{"formula": "amorphous indium gallium zinc oxide with an atomic ratio of In:Ga:Zn = 10:1:1", "case": "In atom (neighbours O at 2.08, 2.11, 2.21 and 2.39 Å; H at 1.80 Å; nearest metal Ga at 3.29 Å; 1.8 Å from the defect) at interstitial H (charge -1; as H on metal; nearest metals In at 1.8 Å, In at 2.7 Å, In at 2.7 Å, In at 3.1 Å and In at 3.1 Å)", "xc": "r2SCAN", "remark": "such values missed their lab check, which had only other elements; a learned potential made the glass; usually not the lowest form at this charge", "quadrupole coupling C_Q of ¹¹⁵In [MHz]": -276, "field-gradient asymmetry η": 0.63}
{"formula": "GaAs (F-43m) with S on 6.25% of the As sites (1.4×10²¹ cm⁻³)", "case": "periodic array of neutral dopants, at the undoped r2SCAN lattice, no spin-orbit coupling", "xc": "r2SCAN", "remark": "the same calculation in HSE06 missed its lab check", "calculated change in the band gap (undoped host with as many electrons in jellium) [eV]": -0.008}
{"formula": "clean TiN(100) surface", "case": "reaction MoCl5 → MoCl4* + Cl* at a full inhibitor layer of 1,2,4-triazole (bound by triazole → C2H2N3* + ½ H2; 5.6 per nm²), supercell area 1.78 nm², p_gas = 10 Pa", "xc": "transition-state theory on optB88-vdW//r2SCAN+rVV10", "remark": "not checked against measurements; its electronic state is in doubt; with estimated vibrations", "Arrhenius activation energy of the reaction from the adsorbed state (400 °C) [eV]": 1.93, "log10 of the rate constant of the reaction from the adsorbed state in s⁻¹ (400 °C)": -1.2, "log10 of the reverse rate constant in s⁻¹ (400 °C)": 0.7, "log10 of the forward rate per site in s⁻¹, ignoring the reverse reaction (400 °C)": -6.3}
{"formula": "BPSG with an atomic ratio B:P:Si = 3:2:14 (modeled as Si28B6P4O75)", "case": "one CO2 molecule, transition-state geometry, one cell's bottleneck, ring composition 4 Si, 1 B, 2 P, 7 O, center 1.7 Å from the nearest unperturbed host atom, shortest guest–host distance 2.40 Å (C–O)", "xc": "r2SCAN+rVV10", "remark": "the glass is a bond-switching model", "harmonic wavenumber of the guest with the glass held still (7th highest mode) [cm-1]": 210, "harmonic wavenumber of the guest with the glass held still (8th highest mode) [cm-1]": 170}
{"formula": "Ni single atom + V_S(top) in free-standing 1H-MoS2 monolayer", "case": "deposited from above, final relaxed position", "xc": "r2SCAN+rVV10", "Bader charge of Ni [e]": 0.01, "Hirshfeld moment of Ni [μB]": 0.00, "net spin moment [μB]": 0, "shortest Ni-Mo distance [Å]": 2.48}
{"formula": "amorphous Al2O3 with 7.2 OH per nm²", "case": "O atom (bonded to Mo) of intact adsorbed MoOCl4, coverage 0.90 per nm²", "xc": "r2SCAN ΔSCF on r2SCAN+rVV10 geometries", "remark": "not checked against measurements; one small patch, and a learned potential made the glass; the surface is metastable, as it has a lower form; less sure, as electrons probably drifted into a level that the hole pulls down", "core-level O 1s binding-energy shift (relative to O bonded to Mo in gaseous MoOCl4) [eV]": -2.11, "final-state (screening) part of the O 1s shift (relative to O bonded to Mo in gaseous MoOCl4) [eV]": -1.12}
{"formula": "Si(111)-H surface with 10.4 nm⁻² of additional adsorbed H on top of one H per top Si atom", "case": "reaction H(g) → H(surface), 1.15 nm² surface cell", "xc": "rev-vdW-DF2//r2SCAN+rVV10", "remark": "r2SCAN+rVV10 missed its lab check on metals; a rebuilt layer, which a real surface needn't reach", "mean reaction energy (from zero up to this coverage) [eV]": -2.31}
{"formula": "amorphous InGaZnO4 with a low mass density of 4.75 g cm⁻³", "case": "Zn atom (bonded to 5 O; to 4 O without the defect; 3.89 Å from the defect) at interstitial H (charge -1; as H on metal; nearest metals Ga at 1.6 Å, Zn at 2.4 Å, Ga at 3.3 Å, Zn at 3.4 Å and Zn at 3.5 Å)", "xc": "HSE06 on r2SCAN geometries", "remark": "such values missed their lab check; a learned potential made the glass; usually not the lowest form at this charge", "quadrupole coupling C_Q of ⁶⁷Zn [MHz]": 25.4}
{"formula": "wurtzite Al0.75Sc0.25N alloyed with Ga at 8.33% of the cation sites", "case": "(0001) film, εxx = εyy = +3%, single SQS cell (Al32Sc12Ga4N48)", "xc": "r2SCAN+rVV10", "mean Born effective charge of Al (perpendicular to c) [e]": 2.63, "mean Born effective charge of Al (along c) [e]": 2.80, "mean Born effective charge of Ga (perpendicular to c) [e]": 2.69, "mean Born effective charge of Ga (along c) [e]": 2.85, "mean Born effective charge of Sc (perpendicular to c) [e]": 2.96, "mean Born effective charge of Sc (along c) [e]": 3.38}
{"formula": "bond-breaking step that turns adsorbed CHOH into adsorbed HCO plus hydrogen adatom on Al/Rh-terminated RhAl(110)", "xc": "RPBE//rev-vdW-DF2", "remark": "not checked against measurements", "reaction energy (each species adsorbed separately) [eV]": -0.61}
{"formula": "amorphous HfO2 surface with an OH density of 6.7 nm⁻²", "case": "reaction [C2F3O2]* + HfCl4 → Cl* + [C2F3O2]HfCl3* at a full inhibitor layer of CF3COOH (bound by CF3COOH + OH* → C2O2F3* + H2O; 4.2 per nm²), less one molecule per cell,, 1.19 nm² supercell", "xc": "r2SCAN+rVV10", "remark": "an unconfirmed saddle; one patch of a glass that a learned potential made", "Bader charge of the reacting O atom at the transition state [e]": -1.31, "Bader charge of the reacting Cl atom at the transition state [e]": -0.72}
{"formula": "butanal adsorbed on α-cristobalite SiO2(101) with 2.4 OSiMe3 and 2.4 OH per nm²", "case": "0.61 intact molecules per nm²", "xc": "ωB97M-V//r2SCAN+rVV10", "remark": "not checked against measurements; distant slab atoms move, so it may depend on the cell's size; one of several forms of this termination; at best metastable, as a reacted form is lower in r2SCAN+rVV10", "adsorption energy (negative if bound) [eV]": -0.80}
{"formula": "pair of neutral Rb and Sr atoms in vacuum", "case": "lowest electronic state found, relative to the separated-atom limit", "xc": "scalar-relativistic PBE0", "remark": "not checked against measurements", "interaction energy (0.3 Å apart) [eV]": 8910.2, "interaction energy (0.35 Å apart) [eV]": 5981.0, "interaction energy (0.4 Å apart) [eV]": 4156.9, "interaction energy (0.45 Å apart) [eV]": 3020.1, "interaction energy (0.5 Å apart) [eV]": 2231.6, "interaction energy (0.6 Å apart) [eV]": 1200.3}
{"formula": "indium zinc oxide (amorphous, 2 In per 1 Zn)", "case": "In atom (bonded to 5 O; 2.73 Å from the defect) at interstitial H (charge +1; as a hydroxyl; nearest metals Zn at 2.4 Å, In at 2.7 Å, In at 2.7 Å, Zn at 2.8 Å and In at 2.9 Å)", "xc": "LAK on r2SCAN geometries", "remark": "such values missed their lab check, which had only other elements; a learned potential made the glass; includes a lasting rearrangement of the glass; the sign means little, as η is near 1", "quadrupole coupling C_Q of ¹¹⁵In [MHz]": -128}
{"formula": "dissociative attachment process e + ReO3Cl → O⁻ + ReO2Cl in the gas phase", "xc": "CCSD(T)//ωB97X-D3(BJ)", "remark": "not checked against measurements; some of this molecule's thresholds have a large triples correction", "thermochemical threshold energy at 0 K [eV]": 4.51}
{"formula": "GaPdSc", "sg": "#62", "case": "crystal structure from r2SCAN, cell edges b, a, c in order of increasing length", "xc": "HSE06", "mean Fermi velocity [×10⁵ m/s]": 6.91}
{"formula": "CH3CH(CH3)OH* on Co(0001)", "xc": "detailed balance with unit sticking on optB88-vdW//rev-vdW-DF2", "remark": "the same calculation in rev-vdW-DF2 missed its lab check on binding energies", "log10 of the desorption rate constant in s⁻¹ (200 °C)": 8.8, "log10 of the desorption rate constant in s⁻¹ (300 °C)": 10.1, "log10 of the desorption rate constant in s⁻¹ (400 °C)": 10.9}
{"formula": "SiO2 on Si(001) under 1.5% biaxial tension", "case": "O atom (bonded to 2 Si at 1.63 to 1.65 Å with an angle of 132°; 3.4 Å from the defect's centre; 1.7 Å into the amorphous SiO2 from the interface) at an O vacancy (charge 0; 0.3 Å into the Si from the interface) in a stack", "xc": "HSE06 ΔSCF", "remark": "atoms' shifts narrowly missed their lab check; one small model of the interface", "core-level O 1s binding-energy shift (relative to the mean line inside the amorphous SiO2 without the defect) [eV]": -0.78}
{"formula": "CH2NH* → CHNH* + H* on Ru(0001)", "xc": "r2SCAN+rVV10//rev-vdW-DF2", "remark": "the same calculation in rev-vdW-DF2 missed its lab check", "activation barrier from the adsorbed reactant [eV]": 0.05, "energy of the transition state relative to the gas-phase reactant [eV]": -2.08}
{"formula": "thermal (plasma-free) ALD of Mo on Mo(321), MoF6 + H2 chemistry", "case": "doses: 10 Pa for 2 s then 100 Pa for 10 s, with 5 s purges", "xc": "a mean-field microkinetic model on r2SCAN+rVV10//rev-vdW-DF2 (worse than guessing on published processes)", "remark": "this model missed its lab check; every site acts as a step edge in the model", "lowest temperature of the ALD window (scanned from 50 to 400 °C) [°C]": 375, "highest temperature of the ALD window (scanned from 50 to 400 °C) [°C]": 400}
{"formula": "Ca/Zr co-substituted wurtzite Al0.75Sc0.25N with cation-site fractions of 8.33% Ca and 8.33% Zr", "case": "fully relaxed, single Al28Sc12Zr4Ca4N48 SQS", "xc": "r2SCAN+rVV10", "effective coordination number of Al": 3.9, "mean bond length of Al [Å]": 1.910, "effective coordination number of Zr": 4.0, "mean bond length of Zr [Å]": 2.069, "effective coordination number of Sc": 4.0, "mean bond length of Sc [Å]": 2.094}
{"formula": "bare (111) face of copper", "case": "(cyclopentadienyl)tris(dimethylamido)hafnium adsorbed on a full inhibitor layer of butylamine (bound by BuNH2 → C4H10N* + ½ H2; 6.1 per nm²), 1.48 nm² supercell", "xc": "optB88-vdW//r2SCAN+rVV10", "remark": "not checked against measurements", "molecular adsorption energy (negative if bound) [eV]": -0.66}
{"formula": "elementary step CHCO* + * → CH* + CO* on Rh(111)", "xc": "r2SCAN+rVV10//rev-vdW-DF2", "remark": "not checked against measurements; the slab's lower magnetic state isn't used", "reaction energy (each species adsorbed separately) [eV]": -1.33}
{"formula": "3C-SiC", "sg": "F-43m", "case": "Ta on C's site, charge +1, Ta relaxed off the site", "xc": "HSE06", "remark": "from a small supercell, whose images affect the defect strongly", "on-site force constant of Ta (softest direction) [eV/Å²]": 16.3, "on-site force constant of Ta (intermediate direction) [eV/Å²]": 37.9, "on-site force constant of Ta (stiffest direction) [eV/Å²]": 37.9}
{"formula": "the gas-phase reaction cyclo[C(CH2CH3)CH2CH2CH2CH2CH] → cyclo[C(CH2)CH2CH2CH2CH2CH] + CH3", "xc": "rev-vdW-DF2//PBE0-D3(BJ)", "reaction enthalpy at 298 K [kJ/mol]": 303.0}
{"formula": "gaseous AsHEt⁺", "case": "singlet, cation of: ethylhydridoarsenic", "xc": "ωB97X-D3(BJ)", "zero-point energy [eV]": 1.984}
{"formula": "InGaZnO4 (R3m) with Sb on 4% of the Ga sites (4.9×10²⁰ cm⁻³)", "case": "crystal with Ga and Zn in separate layers, periodic array of neutral dopants, at the undoped r2SCAN lattice, no spin-orbit coupling", "xc": "LAK on r2SCAN geometries", "remark": "not checked against measurements; the conduction band edge is ill-defined", "shift on doping of the lowest level into which the conduction band edge splits [eV]": -0.496, "spectral weight of the lowest level into which the conduction band edge splits [%]": 56, "shift on doping of the second-lowest level into which the conduction band edge splits [eV]": 0.473, "spectral weight of the second-lowest level into which the conduction band edge splits [%]": 43}
{"formula": "amorphous Si3N4 with 4.3 NH2 and 4.3 NH per nm²", "case": "reaction N-H* + Hf(NMe2)4 → N-Hf(NMe2)3* + HNMe2 (Hf(NMe2)4 = tetrakis(dimethylamido)hafnium) at a full inhibitor layer of butanoic acid (bound by nPrCOOH + NH2* → C4H7O2* + NH3; 4.3 per nm²), less one molecule per cell,, 1.16 nm² cell, gas at 10 Pa", "xc": "transition-state theory on r2SCAN+rVV10", "remark": "not checked against measurements; an unconfirmed saddle; its edge-sharing tetrahedra may be unusually reactive; one patch of a glass that a learned potential made; the slab has a lower form; with estimated vibrations", "Arrhenius activation energy of the reaction from the adsorbed state (250 °C) [eV]": 1.85, "log10 of the prefactor of the reaction from the adsorbed state in s⁻¹ (250 °C)": 8.6, "log10 of the rate constant of the reaction from the adsorbed state in s⁻¹ (250 °C)": -9.2, "log10 of the reaction probability per collision (250 °C)": -21.9}
{"formula": "amorphous In-Ga-Zn oxide (In:Ga:Zn = 2:2:1)", "case": "Zn atom (with a share of the trapped electrons; neighbours O at 1.95, 2.12 and 2.29 Å; nearest metal Zn at 2.50 Å; 2.57 Å from the defect) at interstitial H (charge -1; as a hydroxyl; nearest metals Ga at 2.4 Å, Zn at 2.6 Å, Zn at 2.6 Å, In at 2.8 Å and Ga at 2.9 Å)", "xc": "HSE06 on r2SCAN geometries", "remark": "such values missed their lab check; a learned potential made the glass; it may ionize in a larger cell; metals trap two of the electrons, and in HSE06 such forms are almost never as stable as charge +1", "quadrupole coupling C_Q of ⁶⁷Zn [MHz]": -29.7, "field-gradient asymmetry η": 0.62}
{"formula": "reaction Ti(N(CH3)2)3Cp(g) + Al(CH3)3(g) → TiAl(s) + 15/4 C2H4(g) + 3 HCN(g) + 7/2 CH4(g)", "xc": "RPBE//rev-vdW-DF2", "remark": "this method missed its lab check, putting depositions too far uphill", "electronic reaction energy [eV]": 3.97, "reaction free energy with each gas at 1 bar (200 °C) [eV]": -2.29, "reaction free energy with each gas at 1 bar (300 °C) [eV]": -3.47, "reaction free energy with each gas at 1 bar (400 °C) [eV]": -4.63}
{"formula": "amorphous indium gallium zinc oxide with an atomic ratio of In:Ga:Zn = 2:1:3", "case": "In atom (neighbours O at 2.14, 2.19, 2.21 and 2.27 Å; H at 1.84 Å; nearest metal Ga at 3.13 Å; 1.84 Å from the defect) at an O vacancy holding one H (charge +1; as H on metal; the missing O was bonded to 2 In, 1 Ga and 1 Zn; nearest metals In at 2.1 Å, In at 2.3 Å, Ga at 2.3 Å, Zn at 3.0 Å and Zn at 3.4 Å)", "xc": "r2SCAN", "remark": "such values missed their lab check, which had only other elements; a learned potential made the glass", "quadrupole coupling C_Q of ¹¹⁵In [MHz]": 258, "field-gradient asymmetry η": 0.43}
{"formula": "second transition state in the aqueous cleavage of the Si-O bond of Si(NHSiH3)(OSiH3)(OH)-OSiH3 (a cluster model of silicon oxynitride) by HF2⁻", "case": "3 further explicit waters, etchant at 1 mol/L, associative path; at this point: H transfer", "xc": "ωB97M-V/SMD//B3LYP-D4", "remark": "the vibrations don't confirm a saddle", "Si-O Wiberg bond order (bond to the leaving group)": 0.42, "intrinsic atomic orbital charge on the central Si [e]": 1.85, "intrinsic atomic orbital charge on the leaving O [e]": -0.91}